DFT results

1. β-Si3N4, V_N–O_N complex, charge -1, spin 1/2, on the N site with 3 Si at a mean 1.73 Å and the N site with 3 Si at a mean 1.74 Å, about Cs symmetry, nucleus: N with 3 Si at 1.72 to 1.78 Å, 3.28 Å from the atom with the most spin, mean of 2 alike: r²SCAN on HSE06 geometries (remark: in a test radical the isotropic part was over 25% off the all-electron value) isotropic part of the nitrogen-14 hyperfine tensor 7.64 MHz, b(¹⁴N) in A∥ = a + 2b 1.20 MHz
2. hexagonal GaN, As_N, charge +1, spin 1/2, about C1 symmetry, nucleus: N with 4 Ga at 1.93 to 1.97 Å, 3.2 Å from the atom with the most spin: DD-PBE0 on HSE06 geometries isotropic part of the nitrogen-14 hyperfine tensor 8.04 MHz, b(¹⁴N) in A∥ = a + 2b 4.71 MHz, spin density integrated over the atom's Voronoi cell 0.090 electrons